Calculated properties

Calculations on La2PTe [R3m] with r2SCAN+rVV10 yield a 5d orbital population per La atom (occupied states) of 2.0, a 4f orbital population per La atom (occupied states) of 0.2, a band center ε_4f − EF of occupied La states of -2.34 eV, a 3p orbital population per P atom (occupied states) of 3.7, a band center ε_3p − EF of occupied P states of -2.55 eV and a 5s orbital population per Te atom (occupied states) of 1.6.

With DFT-r2SCAN, we obtain for IrCoY2B2N2 [P-4m2] an unscreened Drude plasma energy of 3.05 eV, a lowest principal unscreened plasma frequency of 2.80 eV, a lowest plasmon energy of 15.52 eV, a solar absorptivity of the opaque material of 54 %, a daylight transmittance of a 10 nm film of 43 % and a spectral width of the indefinite-permittivity range of 0.00 eV.

With DFT-r2SCAN, we obtain for Ru2LaCaGe2 [P4mm] an average partial charge on calcium by Bader partitioning of 1.34 e, an average partial charge on lanthanum by Bader partitioning of 1.34 e, an average partial charge on ruthenium by Bader partitioning of -0.69 e and an average partial charge on germanium by Bader partitioning of -0.65 e.

With r2SCAN with spin–orbit coupling, we obtain for C15H13BrN2 [P-1] a valence-band spin splitting of 0.00 meV, a k-linear spin-splitting coefficient of the valence band of 0.00 eV Å, a SOC-induced conduction-band spin splitting of 0.00 meV and a SOC-induced spin-splitting parameter α (conduction band) of 0.00 eV Å.

With DFT-r2SCAN, we obtain for Co9CeSi4 [I4/mcm] a Ce-5d N(EF) per eV per Ce atom of 0.41, a Ce-4f N(EF) per eV per Ce atom of 1.05, a Co-3d N(EF) per eV per Co atom of 0.33 and a Si-3p N(EF) per eV per Si atom of 0.23.

With DFT-r2SCAN, we obtain for Cu2LiO3 [Pmmn] a CIE L* of 68, a CIELAB red-green coordinate a* of -1, a CIE 1976 b* coordinate of -4 and a C* of 4.

With DFT-r2SCAN, we obtain for PdCu3Zn6 [P21/m] a maximum ρλ over the transport axes of 11.3 ×10⁻¹⁶ Ω m².

With r2SCAN+U, we obtain for CaFeCmHfO6 [F-43m] an atomic volume of 12.6 A^3/atom.